La₄PtSeS₂ in #10, neutral S monovacancy (site 2 of 2), 32-atom cell; GAM; average DOS within approximately ±0.4 eV of the Fermi level 1.289 states/eV per atom
V₃Co₇(100) in #12, 12.4 Å film; GGA-PBEsol (remark: doubtful); average DOS within approximately ±0.2 eV of the Fermi level 0.834 states/eV per atom; spin polarisation near the Fermi level -15.76 %; maximum local spin moment 1.003 μ_B